Simulation summary

Crystal & Symmetry & Case & Functional & Remark & Formation enthalpy [eV] \\
\hline
NbWGeSi$_{3}$ & P4mm & neutral Ge vacancy, 24-atom simulation cell, with respect to the elemental phases & LDA & doubtful: it includes the strain energy of another functional's geometry & 3.07 \\
Mg$_{4}$AuCu & I422 & neutral Au vacancy, 48-atom simulation cell, with respect to the elemental phases & r²SCAN & - & 2.13 \\
Ga$_{5}$Al$_{2}$P$_{7}$ & Cm & neutral P-on-Al antisite (site 1 of 2), 42-atom simulation cell, with respect to the elemental phases & r²SCAN & - & 3.61 \\
La6As2SeS3 & C2/m & neutral S-on-As antisite, 36-atom cell, from the pure elements & MS-PBEl & doubtful: it includes the strain energy of another functional's geometry & -0.88 \\
MgPd$_{3}$P & P$\bar{1}$ & neutral P-on-Pd antisite (site 1 of 3), 30-atom simulation cell, with respect to the elemental phases & PET-OMat-S (machine-learned potential) & - & 1.32 \\
ordered CaMg$_{0.5}$Zn$_{0.5}$Bi$_{2}$ & I$\bar{4}$m2 & neutral O interstitial, 32-atom simulation cell, with respect to the elemental phases & PBEsol & - & -2.88 \\
In3Al2N5 & I-4m2 & neutral Al vacancy, 50-atom cell, from the pure elements & r²SCAN & - & 8.94 \\
ordered In$_{0.875}$Ga$_{0.125}$P$_{0.75}$As$_{0.25}$ & Pm & neutral As vacancy (next to 2 Ga and 2 In), 32-atom simulation cell, with respect to the elemental phases & HSE06 & doubtful: it includes the strain energy of another functional's geometry & 3.06 \\
CuAsSe$_{2}$ & Pnma & neutral interstitial Se, 32-atom simulation cell, with respect to the elemental phases & HSE06+D3(BJ) & doubtful: it includes the strain energy of another functional's geometry & 0.85 \\
HgBa$_{2}$CuO$_{4}$ & P4/mmm & neutral Hg vacancy, 32-atom simulation cell, with respect to the elemental phases & vdW-DF-cx & doubtful: it includes the strain energy of another functional's geometry & 1.88 \\
K2Se5 & C2/m & neutral Se vacancy (5-fold site), 28-atom cell, K-rich & PBEsol & - & -0.18 \\
LaHfP2 & R-3m & neutral Hf-on-La antisite, 28-atom cell, from the pure elements & PET-OMat-S (machine-learned potential) & - & 1.58 \\
CaPt$_{2}$O$_{4}$ & P4$_{2}$/mmc & neutral N interstitial, 28-atom simulation cell, with respect to the elemental phases & PBEsol & - & 2.31 \\
Ti$_{3}$InN & Cmmm & neutral interstitial N, 30-atom simulation cell, with respect to the elemental phases & PBEsol & - & -1.52 \\
Sr$_{3}$LaFe$_{4}$O$_{12}$ & Im$\bar{3}$m & neutral O vacancy, 40-atom simulation cell, with respect to the elemental phases & BEEF-vdW & doubtful: it includes the strain energy of another functional's geometry & 2.41 \\
Ca$_{4}$Pd$_{2}$Au & R$\bar{3}$m & neutral Pd vacancy, 28-atom simulation cell, with respect to the elemental phases & WC & doubtful: it includes the strain energy of another functional's geometry & 1.79 \\
Sc$_{3}$Si$_{2}$ & P4/mbm & neutral Sc vacancy (4-fold site), 30-atom cell, Sc-rich growth conditions & BEEF-vdW & doubtful: it includes the strain energy of another functional's geometry & 2.45 \\
NbSiSe & P4/nmm & neutral Se vacancy, 48-atom cell, from the pure elements & r2SCAN+D3(BJ) & - & 3.19 \\
TiTa$_{6}$W$_{5}$ & Immm & neutral Ti-on-W antisite (site 1 of 3), 24-atom simulation cell, with respect to the elemental phases & PET-OMAD-S (machine-learned potential) & - & 0.31 \\
YZrN$_{2}$ & P4/mmm & neutral Zr-on-Y antisite, 32-atom simulation cell, with respect to the elemental phases & PET-MAD-S 1.6 (machine-learned potential) & - & -0.30 \\
GaAl4P2As3 & R3m & neutral As vacancy (site 3 of 3), 70-atom cell, from the pure elements & PBEsol & doubtful: this method may have relaxed the cell to another structure than the given one & 3.34 \\
Ga$_{8}$NP$_{7}$ & R3 & neutral Ga-on-P antisite (site 3 of 3), 32-atom simulation cell, with respect to the elemental phases & SG4 & doubtful: it includes the strain energy of another functional's geometry & 1.01 \\
PbO & I4/m & neutral O vacancy, 24-atom cell, Pb-rich growth conditions & LDA & doubtful: it includes the strain energy of another functional's geometry & 1.07 \\
TiNiC & P$\bar{6}$2m & neutral C vacancy (next to 3 Ni and 6 Ti), 27-atom simulation cell, with respect to the elemental phases & PBEsol & - & 2.52 \\